crystal  system  method  remark  Zr 3d5/2 binding energy (referenced to the vacuum level of the adsorbate-free surface, calibrated to one measured line) [eV]
hydroxylated monoclinic ZrO2(-111), with 4.5 bridging OH per nm²  surface Zr atom (bonded to 6 O, and to Cl of the adsorbate; 1.5 Å below the adsorbate-free surface's top heavy atom; one of 2 alike) beside intact adsorbed SiHCl3, coverage 0.75 per nm²  PBEsol ΔSCF on r2SCAN+rVV10 geometries  its lab check passed, but had no case like this; its calibration, in a metal, may not carry over; at best metastable, as a reacted form is lower; a bond of the surface opens; less sure for a transition metal in a compound  185.94